Calculated properties

adsorbed HI on Mo(321) by RPBE//rev-vdW-DF2 (remark: the same calculation in rev-vdW-DF2 missed its lab check on binding energies) → G_ads (harmonic), 10 Pa, 200 °C 0.67 eV, G_ads (harmonic), 10 Pa, 300 °C 0.89 eV, G_ads (harmonic), 10 Pa, 400 °C 1.11 eV
cyclo[CH₂CH₂CH₂CHCH] surface species on ruthenium (101̄1) by rev-vdW-DF2 (remark: this method missed its lab check on binding energies) → G_ads (harmonic), 10 Pa, 200 °C -0.50 eV, G_ads (harmonic), 10 Pa, 300 °C -0.23 eV, G_ads (harmonic), 10 Pa, 400 °C 0.05 eV
SiClF₃ adsorbed on the (110) facet of tetragonal-phase MoSi₂ terminated by molybdenum and silicon by rev-vdW-DF2 (remark: this method missed its lab check on binding energies) → G_ads (harmonic), 10 Pa, 200 °C 0.72 eV, G_ads (harmonic), 10 Pa, 300 °C 0.95 eV, G_ads (harmonic), 10 Pa, 400 °C 1.18 eV